Simulation summary

At the DFT (r2SCAN) level, orthorhombic K2CmF6 [Immm] shows a mean Bader atomic volume of potassium of 18.7 Å³, a ⟨V_Bader⟩(Cm) of 14.9 Å³ and a mean Bader atomic volume of fluorine of 15.4 Å³. According to DFT (r2SCAN), monoclinic TiV [P21/m] has a mean Bader atomic volume of titanium of 14.2 Å³ and a mean Bader atomic volume of vanadium of 17.5 Å³. At the r²SCAN+rVV10 level, monoclinic Na2Pb3ThSe6 [C2/m] shows a mean Bader atomic volume of sodium of 9.7 Å³, a mean Bader atomic volume of lead of 25.6 Å³, a mean Bader atomic volume of thorium of 22.3 Å³ and a mean Bader atomic volume of selenium of 36.1 Å³. At the DFT (r2SCAN) level, monoclinic Ca3PdZn [P21/m] shows a mean Bader atomic volume of calcium of 17.4 Å³, a mean Bader atomic volume of palladium of 50.5 Å³ and a mean Bader atomic volume of zinc of 34.0 Å³. At the r²SCAN+rVV10 level, monoclinic Rb2U2HfTe6 [C2/m] shows a mean Bader atomic volume of rubidium of 30.5 Å³, a mean Bader atomic volume of uranium of 24.1 Å³, a mean Bader atomic volume of hafnium of 15.6 Å³ and a mean Bader atomic volume of tellurium of 48.2 Å³. According to r²SCAN+rVV10, tetragonal ScSnTe [P4/nmm] has a mean Bader atomic volume of scandium of 12.3 Å³, a mean Bader atomic volume of tin of 27.5 Å³ and a mean Bader atomic volume of tellurium of 34.9 Å³. According to DFT (r2SCAN), Zr6NbIn5 [Cmmm] has a mean Bader atomic volume of zirconium of 18.2 Å³, a mean Bader atomic volume of niobium of 22.8 Å³ and a mean Bader atomic volume of indium of 25.8 Å³. At the DFT (r2SCAN) level, tetragonal ZrPd6Ag [P4/mmm] shows a mean Bader atomic volume of zirconium of 12.3 Å³, a mean Bader atomic volume of palladium of 16.4 Å³ and a mean Bader atomic volume of silver of 15.2 Å³.